| Crystal | Case | Theory | Remark | Result |
|---|---|---|---|---|
| amorphous As2Se3 | one CO molecule | transition-state theory on r²SCAN on r²SCAN+rVV10 geometries | not checked against measurements; a learned potential made the glass; uncertain by an order of magnitude or more; a real film may be far more permeable; in some cells a lower path may be missing, or one of the path's saddles is unconfirmed, so the barrier may be too low | 5-cell median of log₁₀ permeability at 25 °C in the dilute limit, with permeability in mol·m/(m²·s·Pa) -34.6; 5-cell median of log₁₀ permeability at 200 °C in the dilute limit, with permeability in mol·m/(m²·s·Pa) -27.5; 5-cell median of log₁₀ permeability at 400 °C in the dilute limit, with permeability in mol·m/(m²·s·Pa) -23.7 |
| amorphous phase of ZrSiO$_{4}$ | one triplet O2 molecule, at one cell's bottleneck, in a ring of 2 Zr, 3 Si and 5 O atoms, centred 1.89 Å from the nearest atom of the undisturbed glass, closest contact O to O 2.21 Å | transition-state theory on r²SCAN+rVV10 | not checked against measurements; a learned potential made the glass; the search can miss sites where the gas takes an electron or reacts; uncertain by an order of magnitude or more; a real film may be far more permeable | log10 of that cell's dilute-gas permeability in mol/(m s Pa) at 25 °C -51.2; log10 of that cell's dilute-gas permeability in mol/(m s Pa) at 200 °C -38.1; log10 of that cell's dilute-gas permeability in mol/(m s Pa) at 400 °C -31.4; log10 of that cell's dilute-gas permeability in mol/(m s Pa) at 900 °C -24.5 |
| amorphous phase of Y$_{2}$O$_{3}$ | one N2 molecule | transition-state theory on PBE0-D3(BJ) on r²SCAN+rVV10 geometries | not checked against measurements; a learned potential made the glass; uncertain by an order of magnitude or more; a real film may be far more permeable; in some cells the gas is partly an ion, which semilocal DFT favours, or a lower path may be missing, or one of the path's saddles is unconfirmed, so the barrier may be too low | 5-cell median of log₁₀ permeability at 25 °C in the dilute limit, with permeability in mol·m/(m²·s·Pa) -75.4; 5-cell median of log₁₀ permeability at 200 °C in the dilute limit, with permeability in mol·m/(m²·s·Pa) -53.3; 5-cell median of log₁₀ permeability at 400 °C in the dilute limit, with permeability in mol·m/(m²·s·Pa) -42.0 |
| amorphous phase of Nb$_{2}$O$_{5}$ | one Kr atom | transition-state theory on r²SCAN on r²SCAN+rVV10 geometries | not checked against measurements; a learned potential made the glass; uncertain by an order of magnitude or more; a real film may be far more permeable; in some cells one of the path's saddles is unconfirmed, so the barrier may be too low, or the gas only turns or shifts at the saddle | 5-cell median of log₁₀ permeability at 25 °C in the dilute limit, with permeability in mol·m/(m²·s·Pa) -67.7; 5-cell median of log₁₀ permeability at 200 °C in the dilute limit, with permeability in mol·m/(m²·s·Pa) -48.0; 5-cell median of log₁₀ permeability at 400 °C in the dilute limit, with permeability in mol·m/(m²·s·Pa) -38.0 |
| amorphous phase of TiSi$_{2}$O$_{6}$ | one NO molecule, at one cell's bottleneck, in a ring of 7 Si and 7 O atoms, centred 1.76 Å from the nearest atom of the undisturbed glass, closest contact N to O 2.48 Å | transition-state theory on r²SCAN+rVV10 | not checked against measurements; a learned potential made the glass; the search can miss sites where the gas takes an electron or reacts; may hold only below about 10^5 Pa; uncertain by an order of magnitude or more; a real film may be far more permeable | log10 of that cell's dilute-gas permeability in mol/(m s Pa) at 25 °C -26.6 |
| amorphous GeSe2 | one triplet O2 molecule, at one cell's bottleneck, centred 2.12 Å from the nearest atom of the undisturbed glass, closest contact O to Se 2.76 Å | transition-state theory on r²SCAN+rVV10 | not checked against measurements; a learned potential made the glass; the search can miss sites where the gas takes an electron or reacts; the top is approximate, as no saddle converged; uncertain by an order of magnitude or more; a real film may be far more permeable | log10 of that cell's dilute-gas permeability in mol/(m s Pa) at 25 °C -25.7; log10 of that cell's dilute-gas permeability in mol/(m s Pa) at 200 °C -21.7; log10 of that cell's dilute-gas permeability in mol/(m s Pa) at 400 °C -19.6 |
| a-SiO_x with x = 1.5 (simulation cell: Si$_{44}$O$_{66}$) | one HF molecule | transition-state theory on r²SCAN+rVV10 | not checked against measurements; the glass is a bond-switching model; may hold only below about 10^2 Pa; uncertain by an order of magnitude or more; a real film may be far more permeable; in some cells a lower path may be missing | 5-cell median of log₁₀ permeability at 25 °C in the dilute limit, with permeability in mol·m/(m²·s·Pa) -17.1 |
| amorphous SiO$_{2}$ structure of typical density obtained via bond-switching moves | one HCl molecule, at one cell's bottleneck, in a ring of 7 Si and 7 O atoms, centred 2.27 Å from the nearest atom of the undisturbed glass, closest contact H to O 1.92 Å | transition-state theory on r²SCAN+rVV10 | not checked against measurements; the glass is a bond-switching model; may hold only below about 10^5 Pa; the top is approximate, as no saddle converged; uncertain by an order of magnitude or more; a real film may be far more permeable | log10 of that cell's dilute-gas permeability in mol/(m s Pa) at 25 °C -33.5 |
| amorphous phase of Ta$_{2}$O$_{5}$ | one Ne atom | transition-state theory on rev-vdW-DF2 on r²SCAN+rVV10 geometries | not checked against measurements; a learned potential made the glass; uncertain by an order of magnitude or more; a real film may be far more permeable; in some cells the top is approximate, as no saddle converged, or the barrier is only a lower bound for its path | 5-cell median of log₁₀ permeability at 25 °C in the dilute limit, with permeability in mol·m/(m²·s·Pa) -41.2; 5-cell median of log₁₀ permeability at 200 °C in the dilute limit, with permeability in mol·m/(m²·s·Pa) -31.1; 5-cell median of log₁₀ permeability at 400 °C in the dilute limit, with permeability in mol·m/(m²·s·Pa) -26.0 |
| amorphous InGaZnO4 | one N2 molecule | transition-state theory on r²SCAN on r²SCAN+rVV10 geometries | not checked against measurements; a learned potential made the glass; uncertain by an order of magnitude or more; a real film may be far more permeable; in some cells the gas reacts beyond the saddle, or the gas is partly an ion, which semilocal DFT favours, or a lower path may be missing, or what the saddle joins is unconfirmed, or the barrier is only a lower bound for its path, or one of the path's saddles is unconfirmed, so the barrier may be too low | 5-cell median of log₁₀ permeability at 25 °C in the dilute limit, with permeability in mol·m/(m²·s·Pa) -86.7; 5-cell median of log₁₀ permeability at 200 °C in the dilute limit, with permeability in mol·m/(m²·s·Pa) -60.4; 5-cell median of log₁₀ permeability at 400 °C in the dilute limit, with permeability in mol·m/(m²·s·Pa) -47.1 |
| amorphous phase of In$_{2}$O$_{3}$ | one H2 molecule, at one cell's bottleneck, in a ring of 4 In and 4 O atoms, centred 1.42 Å from the nearest atom of the undisturbed glass, closest contact H to O 1.79 Å | transition-state theory on r²SCAN+rVV10 | not checked against measurements; a learned potential made the glass; for the intact gas, which may also react with the glass; uncertain by an order of magnitude or more; a real film may be far more permeable | log10 of that cell's dilute-gas permeability in mol/(m s Pa) at 25 °C -47.6; log10 of that cell's dilute-gas permeability in mol/(m s Pa) at 200 °C -35.0; log10 of that cell's dilute-gas permeability in mol/(m s Pa) at 400 °C -28.6 |
| amorphous La2Si2O7 | one H2 molecule, at one cell's bottleneck, in a ring of 2 La, 3 Si and 5 O atoms, centred 0.85 Å from the nearest atom of the undisturbed glass, closest contact H to O 2.03 Å | transition-state theory on r²SCAN+rVV10 | not checked against measurements; a learned potential made the glass; bonds of the glass change; uncertain by an order of magnitude or more; a real film may be far more permeable | log10 of that cell's dilute-gas permeability in mol/(m s Pa) at 25 °C -33.0; log10 of that cell's dilute-gas permeability in mol/(m s Pa) at 200 °C -25.9; log10 of that cell's dilute-gas permeability in mol/(m s Pa) at 400 °C -22.2; log10 of that cell's dilute-gas permeability in mol/(m s Pa) at 900 °C -18.5 |
| amorphous GeS2 | one Cl2 molecule, at one cell's bottleneck, centred 1.77 Å from the nearest atom of the undisturbed glass, closest contact Cl to S 3.04 Å | transition-state theory on r²SCAN+rVV10 | not checked against measurements; a learned potential made the glass; may hold only below about 10^3 Pa; for the intact gas, which may also react with the glass; the gas reacts beyond the saddle; the barrier is only a lower bound for its path; uncertain by an order of magnitude or more; a real film may be far more permeable | log10 of that cell's dilute-gas permeability in mol/(m s Pa) at 25 °C -23.8 |
| amorphous MgAl2O4 | one Kr atom, at one cell's bottleneck, in a ring of 4 Al, 1 Mg and 5 O atoms, centred 1.98 Å from the nearest atom of the undisturbed glass, closest contact Kr to O 2.49 Å | transition-state theory on r²SCAN+rVV10 | not checked against measurements; a learned potential made the glass; bonds of the glass change; a lower path may be missing; uncertain by an order of magnitude or more; a real film may be far more permeable | log10 of that cell's dilute-gas permeability in mol/(m s Pa) at 25 °C -134.1; log10 of that cell's dilute-gas permeability in mol/(m s Pa) at 200 °C -89.8; log10 of that cell's dilute-gas permeability in mol/(m s Pa) at 400 °C -67.4 |